DFT results

When Ta3V3Ir2 (space group R32, no. 155) is calculated with r²SCAN, the interband part of Im ε(ω) at a photon energy of 0.5 eV is 75, the interband part of Im ε(ω) at a photon energy of 0.75 eV is 74, the interband part of Im ε(ω) at a photon energy of 1 eV is 54, the interband part of Im ε(ω) at a photon energy of 1.25 eV is 45, the interband part of Im ε(ω) at a photon energy of 1.5 eV is 38 and the interband part of Im ε(ω) at a photon energy of 2 eV is 41.
We ran r²SCAN on SrGa3Sn (space group Imm2, no. 44) and found that its mean atoms-in-molecules (AIM) basin volume for Sr is 20.7 Å³, its mean atoms-in-molecules (AIM) basin volume for Ga is 22.5 Å³ and its mean atoms-in-molecules (AIM) basin volume for Sn is 31.0 Å³.
We ran r2SCAN+rVV10 on TeSe3O (space group P1, no. 1) and found that its calculated rate of change of the minimum vertical gap with the natural logarithm of volume is 1.33 eV and its modulus of hydrostatic compression is 14.3 GPa.
We ran r²SCAN on PaSc3Tc3 (space group R3m, no. 160) and found that its Pa 6d PDOS at E_F (states/eV/Pa atom) is 0.54, its Pa 5f PDOS at E_F (states/eV/Pa atom) is 0.62, its Sc 3d PDOS at E_F (states/eV/Sc atom) is 0.56 and its Tc 4d PDOS at E_F (states/eV/Tc atom) is 0.71.
When Sc2PdZn6 (space group C2/m, no. 12) is calculated with r²SCAN, the C44 is 40.2 GPa, the C55 is 23.7 GPa, the C66 is 45.8 GPa, the C15 is -24.5 GPa, the C25 is 12.9 GPa and the C35 is 8.5 GPa.
We ran GW (G0W0 from r2SCAN) on P2TeO6F2 (space group P-3, no. 147) and found that its calculated VBM–CBM gap is 6.25 eV.
We ran r2SCAN+U on NaCo(CO3)(PO4) (space group P21, no. 4) and found that its magnetic moment per atom is 0.00 μB per atom.
We ran r2SCAN+U on Sr3Sn2VO9 (space group C2/m, no. 12) and found that its mean atoms-in-molecules (AIM) basin volume for Sr is 16.2 Å³, its mean atoms-in-molecules (AIM) basin volume for Sn is 9.2 Å³, its mean atoms-in-molecules (AIM) basin volume for V is 6.8 Å³ and its mean atoms-in-molecules (AIM) basin volume for O is 13.1 Å³.